ωB97X-D3(BJ) predicts that gaseous Si(CF3)F⁻ (doublet, anion of: fluoro(trifluoromethyl)silicon) has a zero-point energy of 0.415 eV, a lowest harmonic wavenumber of 68 cm-1 and a highest harmonic wavenumber of 1150 cm-1.
CCSD(T)//PBE0-D3(BJ) gives the gas-phase reaction NbF4(NiPr2) → NbF4 + NiPr2 (remark: not checked against measurements) a bond dissociation enthalpy at 298 K of 315.4 kJ/mol.
PBEsol on HSE06 geometries predicts that C_Si in beta-Si3N4 (P63/m) (charge +1, spin 1/2, about Cs symmetry, nucleus: C with 3 N at 1.37 to 1.40 Å, part of the defect, 2.51 Å from the atom with the most spin) has an isotropic ¹³C hyperfine coupling a of 0.14 MHz, an axial ¹³C hyperfine coupling b (A∥ = a + 2b) of 0.62 MHz and a net spin on the atom (in its Voronoi cell) of -0.002 electrons.
HSE06 ΔSCF on r²SCAN+rVV10 geometries predicts that a surface Si atom (bonded to 3 Si, and to Al of the adsorbate; level with the adsorbate-free surface's top heavy atom) beside the adsorbed product of the step Si-H* + AlCl3 → Si-AlCl2* + HCl on dimerized Si(100) (2×1) with a monolayer of H, one on each dimer atom (surface concentration Γ = 0.85 nm⁻²) (remark: its lab check passed, but had no case like this; the product may have lower forms) has a core-level Si 2p3/2 binding energy (from the vacuum level of the adsorbate-free surface, calibrated to one measured line) of 103.97 eV and a core-level Si 2p3/2 binding-energy shift (relative to the substrate's own line) of 0.06 eV.
r²SCAN + a Boltzmann size-effect model predicts that ZrNi2Al5 (I4/mmm) (averaged over orientations, single crystal with fully diffuse surfaces) (remark: not checked against measurements; its bulk resistivity comes from a calculation that missed its lab check) has a thin-film resistivity at 295 K (5 nm thick) of 36.7 μΩ cm, a thin-film resistivity at 295 K (10 nm thick) of 26.8 μΩ cm, a thin-film resistivity at 295 K (20 nm thick) of 21.4 μΩ cm and a thin-film resistivity at 295 K (50 nm thick) of 18.0 μΩ cm.
r²SCAN+rVV10 on rescaled rev-vdW-DF2 geometries predicts that Hf in place of one Al atom in the top plane of the Al-terminated RuAl(100) surface (remark: the same calculation in rev-vdW-DF2 missed its lab check on pure metals) has a substitution energy (Hf taken from solid Hf, Al returned to solid Al) of -0.04 eV and a segregation energy (from the like site 5.8 Å deep, negative if this site is favored) of 0.43 eV.
r²SCAN gives the Σ3 (111)[1-10] symmetric tilt grain boundary in bcc W (pulled along its normal at 0 K with the lateral lattice held, 30-site bicrystal 4.5 Å across at its narrowest with boundaries 14 Å apart, 450 eV cutoff, strain counted from the clean bicrystal's length) (remark: not fully relaxed) a radius of the largest void, to the nearest nucleus (at 24% strain) of 3.5 Å and a largest lateral slip between neighbouring atoms (at 24% strain) of 0.4 Å.
ωB97M-V//ωB97X-D3(BJ) predicts that the reaction CHF=CF(g) + e⁻ → C2F2⁻(g) + H(g) (parent molecule: 1,2-difluorovinyl radical) (remark: not checked against measurements) has a thermochemical threshold energy at 0 K of 2.12 eV.
PBE0-D3(BJ) gives gaseous Ni(triaz)2 (triaz: 1,3-diisopropyltriazenido) (remark: a ground state's spin is unsure) a shortest Ni-N distance (centre to ligand) of 1.892 Å, a longest Ni-N distance (centre to ligand) of 1.924 Å, an intrinsic atomic orbital charge on the central Ni of 0.83 e and a Bader charge on the central Ni of 0.98 e.
DD-PBE0 on r²SCAN geometries predicts that one extra Li atom in amorphous SiC:H containing 42% H (charge +1, Fermi level at the gap centre, ⟨lowest-energy site⟩ averaged over the simulation cells) (remark: not checked against measurements; the glass is a bond-switching model; the glass settled further in some cells) has a solution energy (against a free Li atom) of -1.52 eV.
rev-vdW-DF2//r²SCAN+rVV10 gives the reaction O-HfI3* + H2S → O-HfI2(SH)* + HI (co-reactant's ligand exchange; following O-H* + HfI4 → O-HfI3* + HI; the grafted Hf is bonded to one O and one OH of the surface) on α-cristobalite SiO2(101) with single silanols (one OH per surface Si) at 4.9 per nm² (periodic surface cell, 1.63 nm²) (remark: not checked against measurements) an adsorption energy before reaction (negative if bound) of -0.52 eV, a reaction energy (from the separated reactants to the separated products) of 0.48 eV, a reaction energy (from the separated reactants to the separated products, at the best site found) of 0.40 eV, a reaction energy (from the separated reactants to the adsorbed products, before desorption) of 0.18 eV and a desorption energy of the gaseous product of 0.30 eV.
HSE06 ΔSCF on r²SCAN+rVV10 geometries gives a C atom (in CH3; bonded to 3 H, and to Ga of the surface) of the adsorbed product of the step AlMe2* → AlMe* + Me* (earlier: AlMe3 monomer dissociates at its bond to Me) on bare a-InGaZnO4 surface (surface concentration Γ = 0.86 nm⁻²) (remark: its lab check passed, but had no case like this; one small patch, and a learned potential made the glass; the product may have lower forms) a core-level C 1s binding energy (from the vacuum level of the adsorbate-free surface, calibrated to one measured line) of 289.67 eV.
PBE0-D3(BJ)//ωB97X-D3(BJ) gives the gas-phase ion-pair formation e⁻ + Ta(NEt)I3 → TaI3⁻ + NEt⁺ (rearranged) + e⁻ (remark: not checked against measurements; the double hybrid and the other functionals disagree) a thermochemical threshold energy at 0 K of 11.10 eV.
binary-encounter-Bethe (BEB) theory on Hartree-Fock orbitals with an ωB97M-V threshold gives gaseous CHFBr2 (name: dibromofluoromethane) (remark: not checked against measurements) an electron-impact ionization rate coefficient (Maxwellian electrons, kT = 2 eV) of 2.2e-16 m³/s, an electron-impact ionization rate coefficient (Maxwellian electrons, kT = 3 eV) of 2e-15 m³/s, an electron-impact ionization rate coefficient (Maxwellian electrons, kT = 5 eV) of 1.4e-14 m³/s and an electron-impact ionization rate coefficient (Maxwellian electrons, kT = 10 eV) of 7.2e-14 m³/s.
rev-vdW-DF2 on r²SCAN+rVV10 geometries gives one Sb atom on free-standing pristine monolayer 1T-HfSe2 (remark: not checked against measurements; may not be converged) a barrier to pass through the sheet from where it lands of 2.36 eV.
rev-vdW-DF2 predicts that the reaction Al(C2H5)2* + RhCl(CO)2* → Al(C2H5)2Cl* + Rh(CO)2* on Al/Rh-terminated RhAl(110) has a Rh-Cl distance in the transition state (breaking bond) of 2.48 Å, a Al-Cl distance in the transition state (forming bond) of 3.75 Å, a magnitude of the transition state's imaginary frequency (rigid slab) of 26 cm-1, a net Bader charge on the adsorbate in the transition state of -0.63 e and a zero-point correction to the forward barrier of -0.03 eV.
r²SCAN predicts that Pd on Mg's site in MgO (Fm-3m) has a Bader charge of the Pd atom (defect charge +2) of 1.40 e, a Bader charge of the Pd atom (defect charge +1) of 1.16 e, a Bader charge of the Pd atom (defect charge 0) of 0.88 e, a Bader charge of the Pd atom (defect charge -1) of 0.39 e and a Bader charge of the Pd atom (defect charge -2) of -0.23 e.
rev-vdW-DF2//r²SCAN+rVV10 predicts that the etch step *ZrF5 + *O + HF(g) + HF(g) → *ZrF5-F + *O-H + HF(g) (HF splitting its H-F bond over ZrF5 and O, with a second HF as the proton's relay) on fluorinated monoclinic ZrO2(-111), with 18.0 F per nm² (1.33 nm² cell) (remark: not checked against measurements; a higher saddle may lie on the way; other bonds change too; the barrier may be largely the molecule's release from another site; the saddle covers only a later part of the step; the surface is metastable, as it has a lower form) has an activation barrier (from the adsorbed state) of 1.70 eV and a transition-state energy (relative to the separated reactants) of 0.45 eV.
r²SCAN+rVV10 predicts that (010)-oriented α-MoO3 with 10.8 HF/nm² adsorbed on a previously adsorbate-free surface (1.29 nm^2 surface supercell) (remark: a rebuilt layer, which a real surface needn't reach; from a provisional projection; the slab may be too thin) has a mean ICOHP of the intact back bonds to O before the modification (surface Mo bonded to 1 F of the added atoms) of -6.53 eV and a mean ICOHP of the intact back bonds to O after the modification (surface Mo bonded to 1 F of the added atoms) of -7.12 eV.
ωB97M-V//ωB97X-D3(BJ) gives gaseous TiBr2 (name: titanium dibromide) (remark: not checked against measurements) an adiabatic ionization energy of 8.11 eV and a vertical electron affinity of 1.45 eV.
RPBE//rev-vdW-DF2 gives an adlayer of CH on Si/Ti-terminated Ti5Si3(0001) (1.44 nm² cell) (remark: not checked against measurements; its magnetic state may differ from rev-vdW-DF2's) a mean formation energy per adsorbate (2.1 per nm², against CH4(g) and H2(g)) of 0.76 eV.
ωB97X-D3(BJ) gives gaseous ZnCl(hmds)⁺ (doublet, cation of: (bis(trimethylsilyl)amido)chlorozinc) a zero-point energy of 6.276 eV.
HSE06 gives interstitial Ir in alpha-Al2O3 (R-3c) (net spin 0 μB at charge -1 and 1 μB at charge -2) (remark: the same atoms are lower as another defect) a transition level above valence band (-1/-2) of 7.12 eV and a transition level below conduction band (-1/-2) of 0.99 eV.
r²SCAN+rVV10 predicts that a free-standing (101) film of 3 cation layers cut from tetragonal (P42/nmc) HfO2 (indexed on a 3.6 × 3.6 × 5.2 Å cell, bare) (remark: not checked against measurements) has a spacing between cation layers 1 and 2 (counted from the surface, mean of both faces) of 2.873 Å.